Simulation summary

PBEsol ΔSCF on r2SCAN geometries predicts that Al on Si's site next to a vacancy of N in β-Si3N4 (P63/m) (charge +2, on the N site with 3 Si at 1.73 Å, atom: N with 2 Si at 1.72 Å and 1 Al at 1.76 Å, 1.8 Å from the defect) (remark: such values missed their lab check) has a ΔEB(N 1s) relative to the same site in the perfect lattice of 0.50 eV and a N 1s binding energy minus its site-averaged value in the defect-free lattice of 0.60 eV.
HSE06 ΔSCF on r2SCAN+rVV10 geometries gives an N atom (in a molecule with no bond to the surface; bonded to H and 2 Si; accepting an H bond from O) of intact adsorbed SiMe3(NHSiMe3) on (101) surface of α-cristobalite SiO2 with a single-silanol density of 4.9 nm⁻² (coverage 0.61 × 10¹⁴ cm⁻²) (remark: not checked against measurements) a core-level N 1s binding-energy shift (relative to N bonded to H and 2 Si in gaseous SiMe3(NHSiMe3)) of 0.47 eV.